Calculated properties

the aqueous cleavage of the Si-Si bond of SiH2(OH)-Si(SiH3)(GeH3)2 (a cluster model of SiGe) by HF, 3 further explicit waters, etchant at 1 mol/L, associative path by LC-ωPBE-D3(BJ)/SMD//B3LYP-D4 (remark: this method missed its lab check) -> relative Gibbs energy of the pre-reactive complex (25 °C, separated reactants as zero) 20.6 kJ/mol, ΔG‡(TS1) relative to separated reactants (Si–F formation + 2 H transfers, 25 °C) 54.5 kJ/mol, ΔG for forming the first intermediate, an adduct, from the separate reactants at 25 °C 51.2 kJ/mol, Gibbs free energy ΔG at 25 °C of the second transition state, in which the Si–Si bond breaks, referenced to infinitely separated reactants 85.8 kJ/mol, Gibbs free energy change at 25 °C from the separated reactants to the second intermediate, with the bond broken and a new group bonded to the central atom 68.4 kJ/mol, ΔGPC relative to isolated reactants (T = 25 °C) -72.4 kJ/mol
Ge2LaPd2 in I4/mmm, geometry optimized at the r²SCAN level by r2SCAN with spin–orbit coupling + Boltzmann transport with a constant mean free path (remark: the same calculation in r2SCAN missed its lab check) -> 295 K Hall concentration (unsigned, from the mean Hall coefficient) 8.28 ×10²² cm⁻³, Hall mobility per nm of mean free path at 295 K 0.608 cm² V⁻¹ s⁻¹
the gas-phase dissociation TaF(NH2) → Ta(NH2) + F by ωB97M-V//ωB97X-D3(BJ) (remark: not checked against measurements; a ground state's spin is unsure) -> D_0 6.55 eV
Ge-doped tetragonal HfO2 (P42/nmc) with 25% of the cation sites substituted, stress-free, Hf24Ge8O64 SQS supercell, one configuration by GGA-PBEsol (remark: not checked against measurements; the tetragonal cell is distorted, and is tetragonal only on average) -> shortest cell edge in the pseudocubic setting 4.945 Å, intermediate pseudocubic lattice constant 5.004 Å, largest of the three pseudocubic cell lengths 5.265 Å
α-N4Si3, O interstitial by DD-RSH-CAM (remark: this charge state isn't settled) -> d_min(O–N), q = +2 1.19 Å
a regular O atom near the interface of amorphous Al2O3 on amorphous InGaZn4O7, 0.2 Å into the amorphous Al2O3 from interface 1, total charge +1, reaction: O-H → H on another O, sought towards the channel's middle by r2SCAN + harmonic transition-state theory (remark: one path at one site in one model; only H's modes are counted; no tunnelling; not checked against measurements) -> hydrogen-to-deuterium isotope effect on the backward reaction rate at 125 °C 3.8, hydrogen-to-deuterium isotope effect on the backward reaction rate at 400 °C 2.4
F at an interstitial site in amorphous InGaZnO4 formed by cooling at 270 K/ps, charge state -1, F⁻ ion bound to Ga (1.97 Å) and Ga (2.03 Å) by r²SCAN (remark: a learned potential made the glass) -> maximum harmonic wavenumber ν̃_max of the defect atoms, host held fixed 419 cm^-1, Bader charge q_Bader of that F -0.81 e
single platinum atom on free-standing graphene with a four-atom vacancy centred on one C with its three neighbours, its 6 edge atoms each bonded to one H by RPBE on r2SCAN+rVV10 geometries (remark: the same calculation in r2SCAN+rVV10 missed its lab check) -> E_sheet + E_free atom − E_sheet+atom at the most stable site 2.50 eV, energy relative to an adatom on the pristine sheet at its deepest site -1.41 eV
gas-phase oxidative addition IrCp(CO) + HI → IrHCpI(CO) by r2SCAN-D4//ωB97X-D3(BJ) (remark: the same calculation in ωB97M-V missed its lab check on transition metals' reaction enthalpies; strong spin-orbit coupling is left out) -> enthalpy of reaction at 298 K -276.9 kJ/mol
gaseous In(SiH3)⁻, doublet, anion of: (silyl)indium by ωB97X-D3(BJ) -> net Hirshfeld charge on the In atom -0.48 e, total charge of the silyl moiety in the Hirshfeld scheme -0.52 e, In Hirshfeld spin population 0.85, Hirshfeld-partitioned spin population of the silyl substituent 0.15
reaction of adsorbed Si3H8 with adsorbed F to give adsorbed SiH3SiH2SiH2 and HF on silicon-terminated IrSi(011) (lattice constants b < a < c) by harmonic transition-state theory on rev-vdW-DF2 (remark: this method missed its lab check on barriers) -> base-10 logarithm of the per-site forward rate constant in s⁻¹ at 200 °C and unit coverages -3.6, base-10 logarithm of the per-site forward rate constant in s⁻¹ at 300 °C and unit coverages -0.8, base-10 logarithm of the per-site forward rate constant in s⁻¹ at 400 °C and unit coverages 1.1
Si-site-doped SiGe (F-43m) with 2.2×10²⁰ In atoms per cm³ (0.926% of that sublattice), chemically ordered alloy, periodic neutral impurities, r2SCAN lattice of the undoped host, spin-orbit coupling neglected by r²SCAN (remark: not checked against measurements) -> host-core-aligned shift of the valence band maximum (VBM) with doping 0.063 eV, unfolded spectral weight of the valence band maximum 92 %, In-projected weight of the valence-band edge 2.5 %, ΔEC on doping (host-core aligned) 0.016 eV, remaining spectral weight at the bottom of the conduction band 99 %, indium character of the conduction band edge 0.3 %
SiH2I2* dissociation into SiH2I* and I* on the Si-terminated (112) surface of tetragonal MoSi2 with 12.1 preadsorbed O atoms per nm², supercell area of 1.24 nm² by optB88-vdW//rev-vdW-DF2 (remark: not checked against measurements; the surface itself rearranges; the layer has a lower arrangement that the search missed; may include a further rebuilding of the surface) -> surface reaction energy ΔE, each adsorbate in its own cell -0.33 eV
β-Ga2O3, P substitutional on Ga, charge +2, at a 4-fold site of Ga, Cs symmetry, local vibrational mode: the 3rd highest of 4 by r²SCAN -> mode kinetic energy fraction on the defect P 0.41, proportion of the vibrational mode's kinetic energy carried by an O neighbour 1.55 Å away from the P of the defect (greater share of 2 such neighbours) 0.26, mode kinetic energy fraction on O at 1.55 Å from the defect P atom (lower value of 2 such neighbors) 0.12, fractional contribution to the kinetic energy of the mode from one oxygen atom located 1.57 Å from the defect phosphorus 0.09, fractional contribution to the kinetic energy of the mode from one oxygen atom located 1.56 Å from the defect phosphorus 0.06
PtAl2 in Fm-3m, N migration by the interstitial mechanism, under 1 bar of N2, as if the solution stayed dilute and no compound formed by r2SCAN + harmonic transition-state theory (remark: not checked against measurements; a lower, broken-up form of the interstitial isn't counted) -> log₁₀[Φ/(atoms m⁻¹ s⁻¹)] at 100 °C -5.0, log₁₀[Φ/(atoms m⁻¹ s⁻¹)] at 400 °C 5.4, log₁₀[Φ/(atoms m⁻¹ s⁻¹)] at 800 °C 10.3
bare Co(0001), ordered monolayer of the sulfonic acid C4H10O3S (R-SO3H → RSO3* + ½ H2, R = butyl), 4.76 molecules per nm², 1 per cell by rev-vdW-DF2 (remark: not checked against measurements; uncertain by about 0.2 μB) -> spin moment change Δms of the FM slab on coating 0.1 μB per molecule